{"formula": "tetragonal tin monoxide", "case": "2D slab, 1L", "xc": "optB86b-vdW", "remark": "doubtful: it includes the strain energy of another functional's geometry", "formation energy [eV atom⁻¹]": -1.36}
{"formula": "HfTaSe4", "sg": "C2/m", "case": "2D slab, 1L", "xc": "PBE+D3(BJ)", "formation energy [eV atom⁻¹]": -0.91}
{"formula": "In2Ga3As5", "sg": "C2", "xc": "DFT-PBE", "remark": "doubtful: it includes the strain energy of another functional's geometry", "formation energy [eV atom⁻¹]": -0.29}
{"formula": "ZrHf3O8", "sg": "Cmmm", "xc": "r²SCAN+D3(BJ)-ATM", "remark": "doubtful: it includes the strain energy of another functional's geometry", "formation energy [eV atom⁻¹]": -3.77}
{"formula": "gamma-gallium selenide", "case": "2D slab, 1L", "xc": "vdW-DF-cx", "remark": "doubtful: it includes the strain energy of another functional's geometry", "formation energy [eV atom⁻¹]": -0.53}
{"formula": "Sc2AlRu3", "sg": "P-3m1", "xc": "LAK", "remark": "doubtful: it includes the strain energy of another functional's geometry", "formation energy [eV atom⁻¹]": -0.62}
{"formula": "BaSiGe", "sg": "I41md", "xc": "PET-MAD-S 1.6 (machine-learned potential)", "formation energy [eV atom⁻¹]": -0.49}
{"formula": "MgHgSeTe", "sg": "R3m", "xc": "LAK", "remark": "doubtful: it includes the strain energy of another functional's geometry", "formation energy [eV atom⁻¹]": -0.60}